| Crystal | Case | Functional | Remark | Stable charge across the gap of orthorhombic Hf0.5Zr0.5O2 [e] |
|---|---|---|---|---|
| V_O–F pair near the orthorhombic Hf0.5Zr0.5O2(100)/amorphous SiO2 heterointerface | 0.3 Å into the orthorhombic Hf0.5Zr0.5O2 from interface 2 | hybrid DFT (HSE06) | one site in one model; shallow levels aren't counted; the defect moves or rebonds away from this site; includes a wider rearrangement of the stack | 1 |